According to r2SCAN+rVV10, GaN (wurtzite), Mg content 25% and W content 8.33% of cation sites (zero stress, single Ga32Mg12W4N48 SQS, monodomain state) (remark: this method missed its lab check) has a piezoelectric constant d33 of 5.3 pm/V, a piezoelectric constant d31 of -2.2 pm/V, a piezoelectric constant d15 of -3.5 pm/V and a piezoelectric constant d33,f of a clamped film (along c) of 3.76 pm/V.
At the HSE06 on r2SCAN geometries level, an O atom (bonded to 1 In, 1 Ga and 1 Zn at 1.86 to 2.16 Å) in InGaZnO4 in the amorphous phase (non-defective cell, melt-quench realization 7) (remark: such values missed their lab check; a learned potential made the glass; the sign means little, as η is near 1) shows a quadrupole coupling C_Q of ¹⁷O of -4.44 MHz.
According to transition-state theory on r2SCAN+rVV10, the reaction O-H* + (O)2AlEt* → (O)3Al* + C2H6 (later ligand exchange; following O-H* + AlEt3 → O-AlEt2* + C2H6 and then O-H* + O-AlEt2* → (O)2AlEt* + C2H6; the grafted Al is bonded to two O of the surface) on amorphous SiO2 with 4.1 OH/nm² (1.45 nm² supercell) (remark: this method missed its lab check on barriers; may be largely strain; one patch of a glass that a learned potential made) has a log10 of the rate constant of crossing the barrier in s⁻¹ (100 °C) of -3.6, a log10 of the rate constant of crossing the barrier in s⁻¹ (200 °C) of -0.2, a log10 of the rate constant of crossing the barrier in s⁻¹ (300 °C) of 2.1 and a log10 of the rate constant of crossing the barrier in s⁻¹ (400 °C) of 3.6.
At the r2SCAN+SOC + Boltzmann transport with a constant mean free path level, tetragonal barium iridium germanide (BaIrGe3) (I4mm) (geometry optimized at the r²SCAN level) (remark: the same calculation in r2SCAN missed its lab check; the mean Hall coefficient's sign depends on the scattering that is assumed) shows an ordinary weak-field Hall coefficient at 295 K (negative if electron-like) (field along a) of -0.770 ×10⁻¹⁰ m³/C, an ordinary weak-field Hall coefficient at 295 K (negative if electron-like) (field along c) of 2.45 ×10⁻¹⁰ m³/C and an ordinary weak-field Hall coefficient at 295 K (negative if electron-like) (averaged over directions) of 0.303 ×10⁻¹⁰ m³/C.
At the r2SCAN+rVV10 level, a vacuum-separated ZrO2 (011) slab containing 3 cation planes and constructed from the non-centrosymmetric orthorhombic structure (space group Pca2_1) (c as the polar axis, unpassivated, surface polarity assigned as cleaved) (remark: not checked against measurements; the film left that phase as it relaxed, and what it became depends on the search; the k-mesh can miss a band edge) shows an ionisation energy (polarization's positive face) of 6.24 eV, an ionisation energy (polarization's negative face) of 7.57 eV, an electron affinity (polarization's positive face) of 2.22 eV, an electron affinity (polarization's negative face) of 3.55 eV and a calculated band gap (counting any surface states) of 4.02 eV.
At the DFT-PBEsol level, an individual Au adatom at the Cu(111) B-step with triangular microfacets (remark: the same calculation in r2SCAN+rVV10 missed its lab check on barriers) shows a hopping barrier on the upper terrace of 0.061 eV, a hopping barrier along the step's foot of 0.450 eV, a barrier for descending the step by a hop, from its upper edge of 0.461 eV, a Ehrlich-Schwoebel barrier by a hop (descent saddle less terrace saddle) of 0.321 eV, a barrier for descending the step by exchange, from its upper edge of 0.207 eV and a Ehrlich-Schwoebel barrier by exchange (descent saddle less terrace saddle) of 0.068 eV.
At the LAK level, molybdenum (geometry optimized at the r²SCAN level) shows a product ρλ of resistivity and mean free path (constant mean free path) of 6.47 ×10⁻¹⁶ Ω m².
At the PBE0-D3(BJ)/SMD//B3LYP-D4 with 12 explicit outer waters level, the addition of neutral HF to [B(OH)3] yielding [BF(OH)2(H2O)] in aqueous medium (remark: not checked against measurements, and ωB97M-V/SMD's mean absolute error on binding constants is 1.8 log units) shows a log10 of the equilibrium constant at 25 °C of 0.9.
According to DFT-r2SCAN, a complex of a hafnium substitutional on aluminum and a carbon substitutional on aluminum in alpha-alumina (charge +2, C3 symmetry, atom: the defect's C, with 3 O as neighbours) has an on-site force constant (stiffest axis, with all other atoms held) of 67.4 eV/Å², an on-site force constant (middle axis, with all other atoms held) of 67.1 eV/Å² and an on-site force constant (softest axis, with all other atoms held) of 23.9 eV/Å².
At the rev-vdW-DF2 level, an overlayer of CH3O on Si-terminated C49-TiSi2(021) (a < c < b setting) (supercell area of 1.36 nm²) (remark: not checked against measurements; the surface itself rearranges; at best metastable in rev-vdW-DF2; may be far too high, as forms that rebuild the surface were set aside) shows a mean formation energy per adsorbate (11.1 per nm², against CH4(g), H2O(g) and H2(g)) of 0.31 eV and a mean formation energy per adsorbate (13.3 per nm², against CH4(g), H2O(g) and H2(g)) of 0.79 eV.
According to B2GP-PLYP-D3(BJ)//ωB97X-D3(BJ), electron-impact cracking of PbBr2 gas to PbBr⁺ + Br + 2e⁻ (remark: not checked against measurements) has a thermochemical threshold energy at 0 K of 10.20 eV.
At the DFT-HSE06 level, nitrogen incorporated in place of oxygen in an amorphous In-Ga-O network (In-to-Ga ratio of 1 to 2) (parent site O, CN = 3: Ga (1.78 Å), In (2.05 Å), In (2.12 Å)) (remark: a learned potential made the glass; not checked against measurements, and a related check on crystals missed; a single hole may be bound too weakly; one site in one model; includes a lasting rearrangement of the glass) shows an effective correlation energy U of 1.65 eV.
According to scalar-relativistic MP2, the isolated neutral Y–Ru diatomic system (lowest potential curve found, separated-atom asymptote set to zero) (remark: not checked against measurements) has an interaction energy (1 Å apart) of 181.0 eV, an interaction energy (1.1 Å apart) of 107.4 eV, an interaction energy (1.2 Å apart) of 62.82 eV and an interaction energy (1.3 Å apart) of 35.24 eV.
At the transition-state theory on HSE06-D3(BJ)//r2SCAN+rVV10 level, the etch step (*Ge)2SiF2 + HF(g) → (*Ge)SiF3 + *GeH (HF breaking the Si-Ge back bond; once the site has reacted with 1 F2; Ge in place of two of the site's Si neighbours) on Si(100)-(2×1) surface with every surface dimer terminated by one F per atom (1.18 nm² supercell) (remark: r2SCAN+rVV10 missed its lab check on barriers) shows a log10 of the rate of crossing the barrier in s⁻¹ (from the gas at 1 Torr, per free site, 25 °C) of -16.4, a log10 of the rate of crossing the barrier in s⁻¹ (from the gas at 1 Torr, per free site, 250 °C) of -8.2, a log10 of the rate of crossing the barrier in s⁻¹ (from the gas at 1 Torr, per free site, 600 °C) of -3.8, a log10 of the rate constant of crossing the barrier in s⁻¹ (from the adsorbed state, 25 °C) of -10.4 and a log10 of the rate constant of crossing the barrier in s⁻¹ (from the adsorbed state, 250 °C) of -0.7.
According to LAK on r2SCAN geometries, a Zn atom (bonded to 4 O; 2.46 Å from the defect) at an O vacancy (charge 0; the missing O was bonded to 2 Ga and 1 Zn; nearest metals Ga at 1.6 Å, Ga at 1.8 Å, Zn at 2.5 Å, Ga at 3.0 Å and Ga at 3.3 Å) in amorphous Ga-Zn oxide (Ga:Zn = 5:1) (remark: such values missed their lab check; a learned potential made the glass) has a quadrupole coupling C_Q of ⁶⁷Zn of 26.0 MHz.
At the DFT-r2SCAN level, a Zn atom (bonded to 5 O; 3.82 Å from the defect) at an O vacancy (charge +2; the missing O was bonded to 3 In and 1 Ga; nearest metals In at 2.1 Å, In at 2.5 Å, In at 2.5 Å, Ga at 2.8 Å and Ga at 3.7 Å) in amorphous In-Ga-Zn oxide (In:Ga:Zn = 3:2:1) (remark: not checked against measurements; a learned potential made the glass; without the cell's charged background, about 0.2 eV higher per unit of positive charge; with the core hole its sign may differ) shows an initial-state Zn 1s binding-energy shift (relative to its element's mean in the defect-free film) of -0.05 eV and an initial-state Zn 1s binding-energy shift (relative to the same atom without the defect) of 0.03 eV.
According to PBEsol ΔSCF on r2SCAN+rVV10 geometries, a C atom (bonded to 2 H and 2 C; one of 4 alike) of intact adsorbed HexSH on amorphous HfO2 with 6.7 OH per nm² (coverage 0.84 per nm²) (remark: its lab check passed, but had no case like this; one small patch, and a learned potential made the glass) has a core-level C 1s binding energy (from the vacuum level of the adsorbate-free surface, calibrated to one measured line) of 289.21 eV.
At the r2SCAN+rVV10 level, a cubic MgO (110) slab model (rock salt, Fm-3m, 10 cation layers, no substrate) (zero adsorbate coverage) (remark: not checked against measurements; the k-mesh can miss a band edge) shows an ionisation energy (mean of both faces) of 4.86 eV, an electron affinity (mean of both faces) of 2.20 eV and a calculated band gap (counting any surface states) of 2.66 eV.
According to B3LYP-D4/C-PCM, the fourth transition state in the aqueous cleavage of the Si-O bond of Si(OH)3-OSi(OH)3 (a cluster model of SiO2) by HF with H3O⁺ (3 further explicit waters, etchant at 1 mol/L, its parts already together, associative path; at this point: Si-O breaks) has a Si-O distance (bond to the leaving group) of 2.215 Å and a magnitude of the imaginary frequency of 119 cm-1.
According to DFT-HSE06, an aluminum substitutional on tin in rutile tin dioxide (P4_2/mnm) (charge +1, spin 1, about C1 symmetry, nucleus: O with 1 Al at 2.09 Å and 2 Sn at 2.21 to 2.23 Å, with the most spin, mean of 2 alike) has a net p spin on the atom (in its PAW sphere) of 0.720 electrons.
According to RPBE//rev-vdW-DF2, the RhCl(CO)2 adsorbate on the Al/Rh-terminated RhAl(110) facet (remark: the same calculation in rev-vdW-DF2 missed its lab check on binding energies; some starts fell apart, so it may be short-lived) has a harmonic free energy of adsorption at 10 Pa (200 °C) of -0.45 eV, a harmonic free energy of adsorption at 10 Pa (300 °C) of -0.16 eV and a harmonic free energy of adsorption at 10 Pa (400 °C) of 0.13 eV.
At the optB88-vdW//rev-vdW-DF2 level, atomic O adsorbed on Al-terminated θ-CuAl2(001) precovered with 10.9 O per nm² (1.46 nm² cell) (remark: the same calculation in rev-vdW-DF2 missed its lab check on clean surfaces; the surface itself rearranges; the layer rearranges into a higher form than its reference, and a lower one may exist; the layer has a lower arrangement that the search missed; may include a further rebuilding of the surface) shows a formation energy (against H2O(g) and H2(g)) of -2.98 eV and a change in adsorption energy from the clean surface (positive if weaker) of -0.69 eV.
At the DFT-r2SCAN level, Sn at the coincidence interface of Cu(111) with Al-terminated α-Al2O3(0001) (most stable site, one solute atom per 0.72 nm², matched at 13:4 surface cells, rotated by 13.9°, Al2O3 strained by -4.2% and -4.2%) (remark: an idealized interface, with no sites tried inside the Al2O3) shows a shortest Sn-Cu distance from the solute of 2.62 Å, a shortest Sn-O distance from the solute of 3.40 Å, a shortest Sn-Al distance from the solute of 3.53 Å, a Bader charge of the Sn solute of 0.39 e and a Voronoi volume of the Sn solute of 15.9 Å³.
According to r2SCAN+rVV10//rev-vdW-DF2, CH3NH2* → CH3NH* + H* on Ni(111) (remark: not checked against measurements) has a reaction energy (each species adsorbed separately) of -0.02 eV.